Simulation summary

According to PBEsol, a (100)-oriented surface of NbNi2Si2 (I4/mmm, no. 139) (film thickness 3.6 Å) has a calculated VBM–CBM gap of 0.0 eV.
According to HSE06, Au3Sn2Sb2 (C2/m, no. 12) has a calculated VBM–CBM gap of 0.0 eV.